rhombohedral Al2BiSb (R-3m, No. 166)
functional: DFT-r2SCAN
calculated density: 6.451 g/cc
⟨dNN⟩: 2.882 angstrom
lattice parameter a: 4.078 angstrom
cell length c: 20.62 angstrom
mean Al-site bond distance (CN = 6): 2.917 angstrom

monoclinic AgCo3NbNi (Cc, No. 9)
functional: DFT-r2SCAN
remark: doubtful
heat of formation: 0.02 eV/atom

orthorhombic Cd2InNaS4 (Pmm2, No. 25)
functional: DFT-r2SCAN
volume: 26.2 Å³/atom

cubic F3V (Pm-3m, No. 221), parallel spins
functional: DFT-HSE06
remark: doubtful: the run may have ended in a false, metastable or unconverged electronic or spin state
calculated VBM–CBM gap: 1.93 eV